1. cubic HfO₂: GGA-PBE (remark: doubtful: it includes the strain energy of another functional's geometry) total energy with respect to the P21/c structure 80.33 meV atom⁻¹